We ran r²SCAN+rVV10 on RuAl(110) on top of ReB2(11−20) and found that its work of separation is 5.25 J/m², its work of adhesion (at most twice the metal's surface energy) is 5.25 J/m², its contact angle is 19 degrees and its spacing is 1.90 Å.
We ran r²SCAN+rVV10 on a film of ZnO(10-10) [P63mc] on TaON(100) [P21/c] and found that its work of separation is 1.03 J/m², its shortest distance across is 1.89 Å and its interface dipole is -0.45 eV.